Simulation summary

Crystal & Symmetry & System & Method & Remark & Substitution energy [eV] \\
\hline
AlSBr & C2/m & germanium substituting for aluminum, 1 in 12 & DFT (LDA) & doubtful: it includes the strain energy of another functional's geometry & 3.03 \\